DFT results

When the band of the Si-O stretch of OH bonded to Si (mixed with the motion of the slab's own bonds; bend of OH bonded to Si; 6 modes per cell) at the reacting site after the step O-SiMe3* + WF6 → O-WF5* + SiMe3F (earlier: SiMe3(NMe2) binds at O-H and loses NMe2 as HNMe2) on (101)-oriented alpha-cristobalite SiO2 with 4.9 Q3 Si-OH surface sites per nm² (in-plane cell area of 1.6 nm²) is calculated with PBEsol (remark: not checked against measurements; the product may have lower forms; rough, from few k-points), the absolute IR intensity A per cell (E ∥ surface, both directions summed) is 370 km/mol.